Calculations on a Si atom (bonded to 4 Si at 2.36 to 2.43 Å; 2.6 Å from the defect's centre; 1.5 Å into the Si from the interface) at interstitial H (charge -1; 0.5 Å into the amorphous SiO2 from the interface) in a stack of Si(111) with an overlayer of SiO2 with r2SCAN ΔSCF on HSE06 geometries (remark: atoms' shifts narrowly missed their lab check; one small model of the interface; the frozen core made Si's shifts 12% too large in test molecules) yield a ΔEB(Si 2p) relative to the same atom in the defect-free system of -0.90 eV.